DFT results

compound & space group & theory & volume [Å³/atom] \\
\hline
BiSb & R3m & PET-MAD-S 1.6 (machine-learned potential) & 34.3 \\
Pb2SSe & P4/nmm & PET-OMat-S (machine-learned potential) & 28.6 \\